- hexagonal ordered Ta$_{0.5}$Nb$_{0.5}$B$_2$ (P6/mmm, no. 191), 2 + 2 superlattice: PBEsol elastic constant C33 465.2 GPa, elastic constant C44 231.1 GPa, Poisson's ratio (Hill average) 0.221, longitudinal speed of sound in a polycrystal 7.836 km/s, transverse speed of sound in a polycrystal 4.692 km/s, elastic Debye temperature 741.4 K
- hexagonal CsZnP (P6$_3$/mmc, no. 194): PBEsol elastic constant C33 64.25 GPa, elastic constant C44 16.66 GPa, highest zone-centre vibration of the computed cell 314.6 cm⁻¹, Poisson's ratio (Hill average) 0.223, longitudinal speed of sound in a polycrystal 3.979 km/s, transverse speed of sound in a polycrystal 2.375 km/s
- hcp Ag (P63/mmc): r²SCAN elastic constant C33 169.3 GPa, elastic constant C44 26.94 GPa, Poisson's ratio (Hill average) 0.366, longitudinal speed of sound in a polycrystal 3.715 km/s, transverse speed of sound in a polycrystal 1.710 km/s, elastic Debye temperature 221.5 K; vs experiment: Ag (Fm-3m): Poisson's ratio 0.367 (293 K, isotropic aggregate), longitudinal speed of sound 3.636 km/s (298 K), transverse speed of sound 1.61 km/s (isotropic); Ag (phase not stated): Debye temperature 215 K (35 to 873 K, calorimetric, mean value fitted over temperature range)
- trigonal TaPtSe$_4$ (P$\bar{3}$m1, no. 164), 2 + 2 superlattice: r2SCAN+D3(BJ) elastic constant C33 33.26 GPa, elastic constant C44 14.41 GPa, Poisson's ratio (Hill average) 0.247
- α-uranium disilicide: PBEsol elastic constant C33 258.4 GPa, elastic constant C44 91.15 GPa, Poisson's ratio (Hill average) 0.275, longitudinal speed of sound in a polycrystal 5.227 km/s, transverse speed of sound in a polycrystal 2.912 km/s, elastic Debye temperature 373.5 K
- Ta4W2TiAl (P4/mmm), 1 + 1 superlattice: HSE06 elastic constant C33 277.4 GPa, elastic constant C44 79.15 GPa, Poisson's ratio (Hill average) 0.321, longitudinal speed of sound in a polycrystal 4.644 km/s, transverse speed of sound in a polycrystal 2.384 km/s, elastic Debye temperature 309.0 K
- SrCuP (P-6m2): r²SCAN elastic constant C33 122.7 GPa, elastic constant C44 38.83 GPa, Poisson's ratio (Hill average) 0.221, longitudinal speed of sound in a polycrystal 5.334 km/s, transverse speed of sound in a polycrystal 3.191 km/s, elastic Debye temperature 382.6 K
- hexagonal Ru$_2$BC (P$\bar{6}$m2, no. 187), 1 + 1 superlattice: PBEsol elastic constant C33 846.7 GPa, elastic constant C44 140.7 GPa, Poisson's ratio (Hill average) 0.309, longitudinal speed of sound in a polycrystal 7.668 km/s, transverse speed of sound in a polycrystal 4.034 km/s, elastic Debye temperature 628.4 K
- Ir2Pb3 (P-3m1): PBEsol elastic constant C33 120.6 GPa, elastic constant C44 45.72 GPa, highest zone-centre vibration of the computed cell 125.0 cm⁻¹, Poisson's ratio (Hill average) 0.399, longitudinal speed of sound in a polycrystal 3.120 km/s, transverse speed of sound in a polycrystal 1.277 km/s
- Ca2LuGeN (P4/mmm): PBEsol elastic constant C33 196.8 GPa, elastic constant C44 70.75 GPa, highest zone-centre vibration of the computed cell 423.7 cm⁻¹, Poisson's ratio (Hill average) 0.171, longitudinal speed of sound in a polycrystal 5.416 km/s, transverse speed of sound in a polycrystal 3.414 km/s
- 3R-niobium diselenide: r2SCAN+D3(BJ) elastic constant C33 49.15 GPa, elastic constant C44 11.68 GPa, Poisson's ratio (Hill average) 0.256
- tetragonal YNi$_2$SiGe (P4/nmm, no. 129), 1 + 1 superlattice: PBEsol elastic constant C33 215.5 GPa, elastic constant C44 78.39 GPa, highest zone-centre vibration of the computed cell 377.9 cm⁻¹, Poisson's ratio (Hill average) 0.310, longitudinal speed of sound in a polycrystal 5.801 km/s, transverse speed of sound in a polycrystal 3.046 km/s